First-principles data

hexagonal SrAuAs (strontium gold arsenide) (space group P-6m2) by r²SCAN → lowest optical phonon at the zone centre (negative if imaginary) 60.00 cm⁻¹
Cd3Hg2S4Te (space group Imm2), +1.5% biaxial strain in the (100) plane by PET-MAD-S 1.6 (machine-learned potential) (remark: without LO-TO splitting) → highest zone-center phonon frequency 262 cm-1
cubic BNbO4 (space group F-43m) by HSE06+BSE → binding energy of the lowest direct exciton 2.292 eV, energy of the lowest bright exciton 4.240 eV, refractive index at 589 nm with excitons 1.735
WH (space group P63/mmc), -4.5% biaxial strain in the (0001) plane by LAK → density of states within about 0.2 eV of the Fermi level 0.424 states/eV per atom, mean Fermi velocity 5.040 10⁵ m/s, energy relative to the unstrained cell 70.80 meV/atom, mean in-plane stress, positive in tension -28.57 GPa